Simulation summary

Ru2Al3 [I4/mmm], Br migration by the interstitial mechanism by r2SCAN (remark: not checked against measurements; the small cell strains the interstitial, raising its energy; the small cell strains the saddle, raising its energy; reaching this path from the most stable site may cost more) → migration energy Em within the (001) plane excluding ZPE 2.18 eV, energy barrier to diffusion parallel to the (001) plane including zero-point vibrational energy 2.17 eV
vanadium disilicide [P6_222, No. 180], oxygen interstitial migration by r2SCAN (remark: not checked against measurements; a lower path may have been missed; by separate channels that join only at a higher energy) → migration energy Em within the (001) plane excluding ZPE 0.42 eV, energy barrier to diffusion parallel to the (001) plane including zero-point vibrational energy 0.39 eV
tungsten silicide [I4/mmm, No. 139], helium interstitial migration by r2SCAN (remark: not checked against measurements) → migration energy Em within the (001) plane excluding ZPE 0.56 eV, energy barrier to diffusion parallel to the (001) plane including zero-point vibrational energy 0.50 eV
ditantalum carbide [P-3m1, No. 164], chlorine interstitial migration, in its equilibrium configuration Cl kicks out a host C atom and occupies its site by r2SCAN (remark: not checked against measurements; the lowest interstitial has a host atom off its site, which may take a high barrier to reach; in the undisturbed crystal it would dissolve less, bind to vacancies more strongly and perhaps move faster; one hop wasn't confirmed by a DFT saddle, so a barrier may be higher; reaching this path from the most stable site may cost more) → migration energy Em within the (001) plane excluding ZPE 2.33 eV, energy barrier to diffusion parallel to the (001) plane including zero-point vibrational energy 2.33 eV
Nb4N3 [I4/mmm], O migration by the interstitial mechanism, at rest O takes a site of N and pushes that atom out by PBEsol on rescaled r²SCAN geometries (remark: not checked against measurements; the lowest interstitial has a host atom off its site, which may take a high barrier to reach; in the undisturbed crystal it would dissolve less, bind to vacancies more strongly and perhaps move faster; a lower path may have been missed; reaching this path from the most stable site may cost more) → migration energy Em within the (001) plane excluding ZPE 3.50 eV, Em in the (001) plane (incl. r2SCAN ZPE) 3.48 eV
nickel monosilicide [Pnma, No. 62], boron interstitial migration by PBEsol on rescaled r²SCAN geometries (remark: not checked against measurements; one hop wasn't confirmed by a DFT saddle, so a barrier may be higher) → migration energy Em within the (001) plane excluding ZPE 1.18 eV, Em in the (001) plane (incl. r2SCAN ZPE) 1.16 eV